{"formula": "orthorhombic-II HfO2", "case": "magnesium-on-hafnium substitution, 1 in 8", "xc": "PBEsol", "energy of substitution [eV]": 7.00}